Computed values

Q: What does DFT (r2SCAN) give for Al4Fe5W in P4/mmm?
A: The 11 component of the elastic stiffness tensor in Voigt notation is 200 GPa, the 12 component of the elastic stiffness tensor in Voigt notation is 97.0 GPa, the 13 component of the elastic stiffness tensor in Voigt notation is 106 GPa, the 33 component of the elastic stiffness tensor in Voigt notation is 240 GPa, the 44 component of the elastic stiffness tensor in Voigt notation is 129 GPa and the 66 component of the elastic stiffness tensor in Voigt notation is 132 GPa.

Task: estimate the DFT (r2SCAN) result for double perovskite OsLa2NaO6.
Answer: largest on-site spin moment (sphere-integrated) 1.36 μB and relative energy of the lowest-lying non-altermagnetic spin structure (lowest altermagnet taken as zero) -0.5 meV per magnetic atom